Computed values

When a Ge vacancy near the SiO$_2$/relaxed Si$_{0.25}$Ge$_{0.75}$(001) interface (2.1 Å into the Si0.25Ge0.75 from interface 2, at a site bonded to 2 Ge + 2 Si) is calculated with DFT-HSE06 (remark: one site in one model; the carrier is trapped on other atoms nearby; not converged with the cell's size; this method missed its lab check), the transition level above valence band of amorphous SiO2 (-1/-2) is 4.92 eV and the transition level below conduction band of amorphous SiO2 (-1/-2) is 2.55 eV.
We ran DFT-HSE06 on interstitial C near the interface of SiO2 on the polar faces of 4H-SiC (model 3) (1.3 Å into the amorphous SiO2 from interface 1, the Si face, (0001), of 4H-SiC against SiO2, bonded to 1 O + 1 Si at charge +2, bonded to 1 O + 2 Si at charge -2) (remark: one site in one model; one charge is only metastable; includes a wider rearrangement of the stack; this method missed its lab check) and found that its transition level above valence band of amorphous SiO2 (-1/-2) is 5.97 eV and its transition level below conduction band of amorphous SiO2 (-1/-2) is 1.50 eV.
We ran DFT-HSE06 on a vacant Si site near the interface between a SiO$_2$ overlayer and Si$_{0.5}$Ge$_{0.5}$(001) constrained to the in-plane lattice of Si (0.6 Å into the amorphous SiO2 from interface 1, at a site bonded to 1 Ge + 2 O + 1 Si) (remark: one site in one model; its rebonding leaves an atom further out short of a bond; not converged with the cell's size; this method missed its lab check) and found that its transition level above valence band of amorphous SiO2 (-1/-2) is 4.66 eV and its transition level below conduction band of amorphous SiO2 (-1/-2) is 2.81 eV.